Simulation summary

HSE gives glassy SrSiYON (20.5 at.% Sr, 18.4 at.% Si, 3.8 at.% Y, 45.8 at.% O and 11.5 at.% N) (remark: a learned potential made the glass) a calculated band gap including tail states of 3.947 eV.